Calculated properties

With r²SCAN, we obtain for interstitial C at the asymmetric 52.2° grain boundary (3 -4 0)/(2 -11 10) (Σ75) in bcc W (site ranked 96 of 135 from the most stable by a learned potential, 0.66 solute atoms per nm²) (remark: not checked against measurements) a segregation energy from its most stable site in bulk W (negative if bound) of -0.83 eV.